Calculated properties

Compound; Symmetry; Theory; Volume [Å³/atom]
CsCr₃OS₃; Cmmm, #65; r2SCAN; 22